With PET-OMat-S (machine-learned potential), we obtain for an ultrathin sheet of Hf2TiSe6 (-1% uniaxial strain along a shortest lattice vector) an energy relative to the unstrained structure of 0.786 meV atom⁻¹ and a uniaxial stress as force per unit width (positive for tension) of -0.640 N/m.